First-principles data

formula & method & remark & k_hop per path along the easiest direction (T = 25 °C) [s⁻¹] & k_hop per path along the easiest direction (T = 100 °C) [s⁻¹] & k_hop per path along the easiest direction (T = 250 °C) [s⁻¹] & k_hop per path along the easiest direction (T = 400 °C) [s⁻¹] \\
\hline
lone Ag adatom on bare anatase TiO2(101) & transition-state theory on rev-vdW-DF2 with r2SCAN+rVV10's prefactor & the same calculation in r2SCAN+rVV10 missed its lab check on barriers & 340 & 43000 & 1e+07 & 2.2e+08 \\